DFT results

| Formula | Space group | Case | Method | Remark | Result |
|---|---|---|---|---|---|
| tetragonal PbSe2Sn3Te2 | I4/mmm | biaxial ε∥ = +1.5%, (001) plane | MACE-MPA-0 (machine-learned potential) | - | E_strain 4.382 meV/atom; average in-plane normal stress (+ tensile, − compressive) 1.454 GPa |
| Ga5AlP5As | Cm | +0.5% biaxial strain in the (001) plane | MACE-MPA-0 (machine-learned potential) | - | E_strain 0.425 meV/atom; average in-plane normal stress (+ tensile, − compressive) 0.619 GPa |
| monoclinic Cu2H2OS | Pm | biaxial ε∥ = -1.6%, (001) plane | MACE-MPA-0 (machine-learned potential) | - | E_strain 0.933 meV/atom; average in-plane normal stress (+ tensile, − compressive) -0.781 GPa |
| rhombohedral ordered Sn0.25Si0.75 | R3m | biaxial ε∥ = +1.5%, (0001) plane | GGA-PBEsol | - | E_strain 5.453 meV/atom; average in-plane normal stress (+ tensile, − compressive) 2.398 GPa |
| AgAu3Cu2Sn2 | Pm | +3% biaxial strain in the (001) plane, other dimensions held | PET-MAD-S 1.6 (machine-learned potential) | - | E_strain 20.10 meV/atom; average in-plane normal stress (+ tensile, − compressive) 5.476 GPa |
| GaN5O14 | I-4 | +4.5% biaxial strain in the (001) plane | r2SCAN+D3(BJ) | - | E_strain 2.318 meV/atom; average in-plane normal stress (+ tensile, − compressive) 1.077 GPa |
| γ-GaSe | R3m | +1.5% biaxial strain in the (0001) plane | r2SCAN+D4 | - | E_strain 4.121 meV/atom; average in-plane normal stress (+ tensile, − compressive) 1.750 GPa |
| rhombohedral Sb2Se2Te | R-3m | biaxial ε∥ = +1%, (0001) plane | r2SCAN+rVV10 | - | E_strain 1.502 meV/atom; average in-plane normal stress (+ tensile, − compressive) 0.846 GPa |
| MoWO6 | Amm2 | +0.8% biaxial strain in the (001) plane | r2SCAN meta-GGA | doubtful: it includes the strain energy of another functional's geometry | E_strain 1.986 meV/atom |
| beta-quartz O2Si | - | biaxial ε∥ = -2%, (11-20) plane | Vashishta (force field) | - | E_strain 3.288 meV/atom; average in-plane normal stress (+ tensile, − compressive) -2.009 GPa |
| orthorhombic ordered InAs0.75Sb0.25 | Amm2 | biaxially strained by -4.5% in the (001) plane, cell otherwise fixed | GGA-PBEsol | - | E_strain 48.15 meV/atom; average in-plane normal stress (+ tensile, − compressive) -6.345 GPa |
| monoclinic ordered MnS0.5Se0.5 | C2/m | uniaxial strain ε = +0.8% along [001] | PET-OMat-S (machine-learned potential) | - | E_strain 0.178 meV/atom; uniaxial normal stress (compression negative) 0.410 GPa |
| cubic KNbO3 | Pm-3m | biaxial ε∥ = +2.25%, (001) plane | GGA-PBEsol | - | E_strain 16.66 meV/atom; average in-plane normal stress (+ tensile, − compressive) 9.222 GPa |
| Ge3Si | R3m | +1.2% shear strain between [0001] and [11-20] | GFN1-xTB (tight binding) | - | E_strain 0.353 meV/atom; shear stress 0.399 GPa |
| monoclinic C3Si5 | Pm | uniaxial strain ε = -1% along [100] | MEAM (force field) | - | E_strain 0.859 meV/atom; uniaxial normal stress (compression negative) -2.187 GPa |
| cubic BaO6SrTi2 | Fm-3m | +3.38% shear deformation between [001] and [110] | rigid-ion Morse (force field) | - | E_strain 5.704 meV/atom; shear stress 4.340 GPa |